crystal, symmetry, system, method, remark, result
C, Fd-3m, "S on C's site, charge -1, spin 1/2, about C2v symmetry, nucleus: C with 4 C at 1.53 to 1.56 Å, 3.07 Å from the atom with the most spin, mean of 4 alike", DD-PBE0 on HSE06 geometries, probably depends on the cell's size, isotropic ¹³C hyperfine coupling a 25.9 MHz; axial ¹³C hyperfine coupling b (A∥ = a + 2b) 0.73 MHz; net spin on the atom (in its Voronoi cell) 0.008 electrons
4H-SiC, -, "Be-on-Si substitution paired with an interstitial H atom (Be_Si–H_i), 4H polytype, charge 0, spin 1/2, on the quasi-cubic site of Si, about C1 symmetry, nucleus: C with 4 Si at 1.89 to 1.92 Å, 3.03 Å from the atom with the most spin", hybrid DFT (HSE06), -, isotropic ¹³C hyperfine coupling a 7.28 MHz; axial ¹³C hyperfine coupling b (A∥ = a + 2b) 8.46 MHz; net spin on the atom (in its Voronoi cell) 0.075 electrons; net s spin on the atom (in its PAW sphere) 0.003 electrons; net p spin on the atom (in its PAW sphere) 0.047 electrons